{"compound": "second transition state (TS2) of H3O⁺-assisted hydrolytic cleavage of the Si–N bond in the Si3N4 cluster model SiF3–N(SiH3)2 in water", "system": "no further explicit waters, etchant at 1 mol/L, associative path; at this point: Si-N breaks and H transfer", "method": "B3LYP-D4/C-PCM", "Si-N distance (bond to the leaving group) [Å]": 3.076, "magnitude of the imaginary frequency [cm-1]": 124}
{"compound": "reaction RuCp2(g) + 3 Al(C2H5)3(g) → RuAl(s) + 2 AlCp(g) + 6 C2H4(g) + 3 C2H6(g) + 3/2 H2(g)", "method": "ωB97M-V with measured sublimation enthalpies and rev-vdW-DF2's formation energy of the solid", "remark": "this method missed its lab check", "reaction enthalpy at 298 K [eV]": 3.14}